First-principles data

formula; symmetry; method; average distance from Hg to its 6 nearest neighbors [Å]
orthorhombic Mg2Hg2CdS4Se; Imm2; r²SCAN; 2.759